First-principles data

When a P-on-S substitution (P_S) in TiPtSTe₃ (No. 156) (1 in 4) is calculated with LDA (remark: doubtful: it includes the strain energy of another functional's geometry), the substitution energy is 1.33 eV. When Ga8AlInAs2P8 (C2) is calculated with r²SCAN, the ΔHf is -0.50 eV/atom. When a Ga-on-Tl substitution (Ga_Tl) in Tl₂Pt₂O₇ pyrochlore (1 in 8) is calculated with WC, the calculated largest eigenvalue gap in the neighborhood of the Fermi level is 0.837 eV and the calculated E_gap (HOMO-LUMO) is 0.837 eV. We ran Stillinger-Weber (force field) on Cd₃Hg₃S₂Se₄ (No. 1) and found that its bulk modulus B0 is 56 GPa. When a N-on-C substitution (N_C) (site 3 of 3) in hafnium niobium carbide Hf₄NbC₅ (No. 166) (1 in 20) is calculated with r²SCAN, the electronic density of states near the Fermi level (within about 0.4 eV) is 0.197 states/eV per atom. When a Bi-on-Te substitution (Bi_Te) (site 1 of 3) in Ga₈Te₃Se₄S (No. 1) (1 in 6) is calculated with HSE06+D3(BJ), the calculated largest eigenvalue gap in the neighborhood of the Fermi level is 0.885 eV and the calculated E_gap (HOMO-LUMO) is 0.000 eV. When the (101) surface of Zr3NbPd2 (P4/mmm) (12.7 Å film) is calculated with LDA, the electron work function is 3.61 eV. When Hf2ZrO (Pnna) is calculated with MS1 (remark: doubtful: it includes the strain energy of another functional's geometry), the ΔHf is -1.40 eV/atom. We ran r²SCAN+D4 on a S-on-P substitution (S_P) in BaGaP₂O₈ (No. 12) (1 in 8) (remark: doubtful: it includes the strain energy of another functional's geometry) and found that its substitution energy is 1.14 eV. When a (100) film of Ta4Mo (about 11 Å thick ({210} on the underlying cubic axes)) is calculated with r²SCAN, the electronic density of states near the Fermi level (within about 0.2 eV) is 0.963 states/eV per atom. We ran r²SCAN on a (010)-oriented surface of hafnium platinum germanide Hf₂PtGe₂ (No. 12) (6.1 Å film) and found that its electron work function is 4.52 eV. We ran GGA-PBEsol on Zn₁₂SiGe₅O₂₄ (No. 1) and found that its electron effective mass is 0.29 m0. We ran GW (G₀W₀@r²SCAN) on an In-on-Si substitution (In_Si) (site 1 of 2) in δ′-strontium metasilicate (1 in 8) and found that its calculated largest eigenvalue gap in the neighborhood of the Fermi level is 3.767 eV and its calculated E_gap (HOMO-LUMO) is 2.163 eV. When a Ti-on-Zr substitution (Ti_Zr) in zirconium ruthenium silicide Zr₄Ru₇Si₆ (No. 229) (1 in 8) is calculated with r²SCAN, the substitution energy is 0.64 eV. We ran r²SCAN+D3(BJ) on the neutral Pt vacancy (V_Pt) (site 3 of 3) in HfPt₃Se₆Te₂ (No. 156) (36-atom cell, from the pure elements) and found that its formation energy is 2.82 eV. When the neutral Cl vacancy (V_Cl) (site 1 of 2) in potassium yttrium indium chloride KYIn₂Cl₆ (No. 146) (30-atom cell) is calculated with r²SCAN, the calculated largest eigenvalue gap in the neighborhood of the Fermi level is 2.242 eV and the calculated E_gap (HOMO-LUMO) is 0.854 eV. We ran GGA-PBEsol on a neutral Cl interstitial (Clᵢ) in rubidium copper trichloride (No. 15) (40-atom cell) and found that its largest atomic shift in the host crystal is 0.643 Å. When Tl₂VClF₅ (No. 107) is calculated with GGA-PBEsol, the magnetic moment is 0.11 μB per atom. When a 2D sheet of calcium manganese iodide Ca₂MnI₆ (No. 162) (2 layers) is calculated with r²SCAN+rVV10, the electron affinity is 3.47 eV. When the (010) surface of Si (P21/m) (7.7 Å film, hydrogen-capped) is calculated with LDA (remark: doubtful: it includes the strain energy of another functional's geometry), the surface energy γ relative to the bulk crystal and gas-phase H₂ is 0.065 J m-2. We ran GGA-PBEsol on a Cu-on-Cd substitution (Cu_Cd) (site 3 of 4) in Cd₄Zn₂Se₃Te₃ (No. 156) (1 in 12) and found that its calculated largest eigenvalue gap in the neighborhood of the Fermi level is 0.201 eV and its calculated E_gap (HOMO-LUMO) is 0.000 eV. We ran BEEF-vdW on the zirconium gallium oxide Zr₃GaO (No. 63) and found that its electronic density of states near the Fermi level (within about 0.4 eV) is 0.591 states/eV per atom. We ran GGA-PBEsol on CsRbNaAs (P63mc) and found that its V/N is 37.0 Å³/atom. When an Al-on-Zn substitution (Al_Zn) (3-fold site) in yttrium zinc silicide Y₂Zn₅Si (No. 11) (1 in 20) is calculated with r²SCAN, the substitution energy is -0.18 eV. We ran r²SCAN+rVV10 on D019 WCo₃ and found that its electronic density of states near the Fermi level (within about 0.4 eV) is 0.599 states/eV per atom, its DOS spin polarization near EF is -1.37 % and its largest atomic spin magnetic moment is 0.745 μB. When a neutral Au interstitial (Auᵢ) in intermetallic Ca₃Au₄Zn₂In₂ (No. 164) (33-atom cell, from the pure elements) is calculated with r²SCAN, the formation energy is -0.23 eV. We ran HSE on RbCdInI₅Br (No. 1) and found that its calculated bandgap energy is 2.78 eV. When Pd8Si2S (P-1) is calculated with r²SCAN, the unit-cell edge length a is 3.939 Å, the cell parameter along the b axis is 5.833 Å and the c-axis lattice parameter is 7.594 Å. When a (110)-oriented surface of ruthenium monoboride (No. 109) (9.0 Å film) is calculated with PET-OMAD-S (machine-learned potential), the surface energy σ is 3.06 J m-2. When Ni8ZnSi2 (Immm) is calculated with HSE (remark: doubtful: it includes the strain energy of another functional's geometry), the ΔHf is -0.30 eV/atom. We ran r²SCAN on a (101̄0)-oriented surface of yttrium selenide fluoride (No. 194) (3.5 Å film) and found that its valence band maximum below the vacuum level is 5.88 eV. We ran HSE on Ti₄NbCN₄ (No. 166) and found that its electronic density of states near the Fermi level (within about 0.4 eV) is 0.307 states/eV per atom.